HISS run on Pt4Pd5Zn4 in I4/m, (110) surface, 20.5 Å film finished: computed band gap = 0.00 eV
HSE run on Au2CuIn2Sn in No. 115, substitutional Cd impurity at the In site (Cd_In) (4-fold site), 1/8 substitution (remark: doubtful: it includes the strain energy of another functional's geometry) finished: substitution energy = 0.29 eV
r2SCAN+rVV10 run on Co2FeNi2Pt3 in No. 99 finished: net magnetic moment = 1.23 μB/atom
GGA-PBEsol run on ordered MgTe0.25S0.75 in No. 8 (remark: doubtful) finished: hole mass (harmonic mean over directions) = 0.607 m_e
SevenNet-l3i5 (machine-learned potential) run on Co2La in No. 227, substitutional Fe impurity at the Co site (Fe_Co), 1/16 substitution finished: substitution energy = 0.06 eV
BEEF-vdW run on Cl5Fr2MoO(100) slab in No. 107, d_slab = 3.6 Å (remark: doubtful: it includes the strain energy of another functional's geometry) finished: surface energy = 0.17 J/m2
SevenNet-l3i5 (machine-learned potential) run on Cs4O6SSe in No. 156 finished: volume = 25.2 Å³/atom
r²SCAN run on MgTe in F-43m finished: lattice constant a = 6.466 Å; vs experiment: a = 6.42 Å (zincblende)